SiH(NMe2)3 adsorbed on bare TiN(111), ending in Ti, non-dissociative adsorption, θ = 1.08 nm⁻²
functional: vdW-DF2
remark: at best metastable, as a reacted form is lower in r2SCAN+rVV10
shortest bond from adsorbate N to surface Ti: 2.29 Å